Computed values

ordered Ca₂Mg₀.₅Zn₀.₅PAs (Cm, no. 8) / MACE-MPA-0 (machine-learned potential) / Hill-averaged shear modulus GH 29.34 GPa / Hill Young's modulus EH 73.63 GPa / max. Γ phonon freq. (computed cell) 329.5 cm^-1 / mixing enthalpy with respect to Cmc21 Ca₂MgPAs and Cmc21 Ca₂ZnPAs 3.700 meV atom⁻¹ / νH 0.255 / polycrystalline longitudinal sound velocity 5.265 km s⁻¹
RbCdCl₂Br (P4/mmm, no. 123) / PET-MAD-S 1.6 (machine-learned potential) / V/N 29.9 Å^3/atom
InGa₂N₂Sb (Imm2, no. 44) / PET-OMat-S (machine-learned potential) / V/N 19.3 Å^3/atom
Ti₄WRu₃ (I4/mmm, no. 139) / WC / mean density of states in a window of roughly ±0.2 eV centred on EF 0.755 states/eV per atom
BaAlInO₄ (P6₃, no. 173) / PBEsol+D3(BJ) / conduction-band effective mass 0.40 m0
AuPSe₄ (P-1, no. 2) / DFT (LDA) / calculated band gap 0.75 eV
Al3N2P (Imm2), +0.8% biaxial strain in the (001) plane / r2SCAN+rVV10 (remark: doubtful: the gap is so narrow that the bands may be crossed or inverted) / calculated band gap 0.10 eV
CaZn₃S₂Se₂ (Amm2, no. 38) / DFT-PBEsol (remark: doubtful) / average high-frequency dielectric constant 6.648 / static refractive index n(0) averaged over directions 2.578
Ti₂AuZn (I4/mmm, no. 139) / DFT-PBEsol / ΔHf -0.34 eV atom⁻¹
Sn2GeSi (C2), +1.2% uniaxial strain along [100] / PET-OMat-S (machine-learned potential) / minimum optical phonon frequency ω_min at the Γ point (imaginary modes negative) 55.46 cm^-1
Ba₂ZrPbO₆ (Fm-3m, no. 225), uniaxially strained by +1% along [111] / DFT-HSE06 / calculated band gap 3.79 eV
BaB₂SiTe₆ (P1, no. 1), constrained to the BaB₂SiSe₆ lattice / M05-2X / calculated band gap 3.35 eV